First-principles data

## amorphous InGaZnO4 (cooled at 270 K/ps), Zn atom (bonded to 4 O; 3.92 Å from the defect) at an O vacancy (charge +2; the missing O was bonded to 2 In and 2 Zn; nearest metals In at 2.2 Å, In at 2.4 Å, Zn at 2.7 Å, Zn at 2.9 Å and Zn at 3.1 Å)
LAK on r2SCAN geometries results
remark: such values missed their lab check; a learned potential made the glass
⁶⁷Zn quadrupolar coupling constant C_Q: 30.8 MHz